Computed values

GGA-PBEsol predicts that La2Co2ZnCd (P-3m1, #164) has a volume of 20.9 Å³/atom.

GGA-PBEsol predicts that FePd4Ni4 (C2/m, #12) (+1% biaxial strain in the (100) plane) has a magnetic moment of 0.78 μB/atom.

GGA-PBEsol predicts that CsCaClBr2 (Cmcm, #63) has a hole mass (harmonic mean over directions) of 1.067 m_e, a shear modulus (Hill average) of 9.88 GPa, a Young's modulus (Hill average) of 25.65 GPa, a Poisson's ratio (Hill average) of 0.299 and a longitudinal speed of sound in a polycrystal of 3.066 km/s.

PET-OMat-S (machine-learned potential) gives Ba6Re2N6O (R-3) (-0.8% biaxial strain in the (0001) plane) a volume of 22.7 Å³/atom.

r²SCAN predicts that LaInHgS3 (Cmcm, #63) (+0.5% uniaxial strain along [100]) has a hole mass (harmonic mean over directions) of 0.495 m_e, an energy relative to the unstrained cell of 0.052 meV/atom and a uniaxial stress, positive in tension of 0.149 GPa.

r²SCAN gives C6H8O4 (P1, #1) (at 3 GPa) (remark: doubtful: the cell's symmetry or starting geometry may have kept it from a lower structure) a hole mass (harmonic mean over directions) of 4.088 m_e.

GGA-PBEsol gives Ti2FeIr2CuGa2 (P-4m2, #115) (-0.5% biaxial strain in the (001) plane) a lattice constant a of 4.279 Å, a lattice constant c of 5.901 Å, a density of 11.36 g/cm³, a mean distance to the nearest neighbour of 2.588 Å, a shortest distance from Ti to its first shell of neighbours of 2.577 Å and a longest distance from Ti to its first shell of neighbours of 3.026 Å.

r2SCAN+rVV10 gives ZrSiC2 (R3m, #160) a lowest optical phonon at the zone centre (negative if imaginary) of -91.99 cm⁻¹.

MACE-MPA-0 (machine-learned potential) gives MnCo2Zn3 (Cmmm) a lowest optical phonon at the zone centre (negative if imaginary) of 103.2 cm⁻¹.

r²SCAN gives Sr12Ag2InGa (Cmmm, #65) a formation energy of -0.19 eV/atom.

r²SCAN predicts that TaIr2 (Fd-3m, #227) has a Poisson's ratio (Hill average) of 0.313, a longitudinal speed of sound in a polycrystal of 5.035 km/s, a transverse speed of sound in a polycrystal of 2.626 km/s and an elastic Debye temperature of 348.3 K.

GGA-PBEsol gives Pb3Zn3S2Se4 (Cm, #8) an electron effective mass of 0.43 m_e.